Computed values

DFT (r2SCAN) run on HfZrS2Te2, sheet finished: electron affinity = 4.94 eV
DFT (r2SCAN) run on monoclinic InAl2NAs2 in Cm, monoclinic, (010) face, d_slab = 7.5 Å finished: electron affinity = 3.76 eV
DFT (r2SCAN) run on Na2HgSe2 in I4/mmm, (110) surface, 9.0 Å film finished: electron affinity = 3.45 eV
DFT (PBEsol) run on cubic SrAgBi in F-43m, cubic, (110) face, d_slab = 10.0 Å finished: electron affinity = 3.48 eV
MS-PBEl run on aragonite calcium carbonate in Pnma, orthorhombic, (001) face, d_slab = 15.9 Å finished: electron affinity = 0.64 eV
DFT (r2SCAN) run on orthorhombic BaCaSi in Pnma, orthorhombic, (010) face, d_slab = 12.5 Å finished: electron affinity = 2.35 eV
r2SCAN+D3(BJ) run on rhombohedral Ga2SeS in R3m, rhombohedral, sheet, 1-layer (remark: doubtful) finished: electron affinity = 3.67 eV
DFT (r2SCAN) run on monoclinic Rb2VSe5 in C2, monoclinic, (001) face, d_slab = 14.8 Å (remark: not the ground state) finished: electron affinity = 4.14 eV
DFT-LDA run on tetragonal Cu2CdSiS4 in I-42m, tetragonal, (100) face, d_slab = 13.5 Å finished: electron affinity = 5.15 eV
hybrid DFT (HSE06) run on rhombohedral PbAt2 in R-3m, rhombohedral, sheet, 2-layer stack finished: electron affinity = 3.74 eV
rev-vdW-DF2 run on monoclinic GaAlN2 in Cm, monoclinic, (010) face, d_slab = 4.7 Å finished: electron affinity = 4.01 eV
hybrid DFT (HSE06) run on rhombohedral Ga3B2NP4 in R3m, rhombohedral, (11-20) face, d_slab = 3.4 Å finished: electron affinity = 3.54 eV
DFT-LDA run on tetragonal InP (indium(III) phosphide) in P42/mnm, tetragonal, (100) face, d_slab = 7.2 Å finished: electron affinity = 4.29 eV; vs experiment: InP (F-43m): electron affinity = 4.3 eV ((100) face, cleaned and annealed surface, UV photoemission)
HSEsol run on hexagonal GaAl2As3 in P63mc, hexagonal, (10-10) face, d_slab = 10.4 Å finished: electron affinity = 3.77 eV
HISS run on CdClI, sheet finished: electron affinity = 3.04 eV
mBEEF run on InGaS2 in Cm, sheet, 3 layers (remark: doubtful) finished: electron affinity = 3.65 eV
r2SCAN+D3(BJ) run on monoclinic ScBi2SbTe6 in Pm, monoclinic, sheet, 2-layer stack (remark: doubtful) finished: electron affinity = 4.83 eV
hybrid DFT (HSE06) run on CsPbTlBr6 in P312, (11-20) surface, 7.5 Å film finished: electron affinity = 4.43 eV
r2SCAN+SOC run on K2NiF4-type strontium orthotitanate, (100) face, d_slab = 7.7 Å finished: electron affinity = 1.39 eV
DFT (r2SCAN) run on Hf2Zr3S7Se3, Ti on the Hf site (next to 2 S and 4 Se) in a sheet, 1-in-4 replacement finished: electron affinity = 5.32 eV
DFT (PBEsol) run on Ca2MnN3 in P-1, (001) surface, 5.8 Å film finished: electron affinity = 2.72 eV
DFT (PBEsol) run on orthorhombic In2PAs in Pmn21, orthorhombic, (010) face, d_slab = 17.0 Å finished: electron affinity = 4.27 eV
DFT (PBEsol) run on rhombohedral YZnAsO in R-3m, rhombohedral, (11-20) face, d_slab = 7.8 Å finished: electron affinity = 2.99 eV
DFT (r2SCAN) run on Cd2HgS2Se in Imm2, (010) surface, 8.4 Å film finished: electron affinity = 4.47 eV